{"formula": "ilmenite-type manganese metagermanate", "sg": "R-3, No. 148", "case": "start: HSE06", "xc": "spin-polarised G0W0@HSE06 (with r2SCAN+U's spin-orbit coupling added)", "G0W0(HSE06) quasiparticle gap including SOC [eV]": 4.72, "exchange splitting of the conduction band minimum from G0W0 on top of HSE06 including spin-orbit coupling [eV]": 0.00, "separation between the CBM and the lowest empty d state in spin-orbit-corrected one-shot GW starting from HSE06 [eV]": 2.51}
{"formula": "Ti2VO4", "sg": "C2/c, No. 15", "case": "start: HSE06", "xc": "spin-polarised G0W0@HSE06 (with PBEsol+U's spin-orbit coupling added)", "G0W0(HSE06) quasiparticle gap including SOC [eV]": 2.18, "exchange splitting of the conduction band minimum from G0W0 on top of HSE06 including spin-orbit coupling [eV]": 0.00, "separation between the CBM and the lowest empty d state in spin-orbit-corrected one-shot GW starting from HSE06 [eV]": 0.00}
{"formula": "CaVO2", "sg": "I4_1/amd, No. 141", "case": "start: HSE06", "xc": "spin-polarised G0W0@HSE06 (with PBEsol+U's spin-orbit coupling added)", "G0W0(HSE06) quasiparticle gap including SOC [eV]": 3.77, "exchange splitting of the conduction band minimum from G0W0 on top of HSE06 including spin-orbit coupling [eV]": 0.00, "separation between the CBM and the lowest empty d state in spin-orbit-corrected one-shot GW starting from HSE06 [eV]": 0.28}
{"formula": "HfV2O6", "sg": "P42/mnm", "case": "start: HSE06", "xc": "spin-polarised G0W0@HSE06 (with PBEsol+U's spin-orbit coupling added)", "G0W0(HSE06) quasiparticle gap including SOC [eV]": 2.36, "exchange splitting of the conduction band minimum from G0W0 on top of HSE06 including spin-orbit coupling [eV]": 0.66, "separation between the CBM and the lowest empty d state in spin-orbit-corrected one-shot GW starting from HSE06 [eV]": 0.00}